When a neutral Ta-on-Nb antisite (TaNb) in ordered LiTa₀.₅Nb₀.₅O₃ in R3, #146 (40-atom cell) is calculated with PBE0@PBE, the theoretical max. energy gap near EF is 6.183 eV and the theoretical electronic gap between occupied and empty levels is 6.183 eV.

We ran HSE06 on F substituting for O (site 2 of 3) in Pb2ZrTiO6 in I4mm (1 in 18) and found that its theoretical max. energy gap near EF is 2.977 eV and its theoretical electronic gap between occupied and empty levels is 0.000 eV.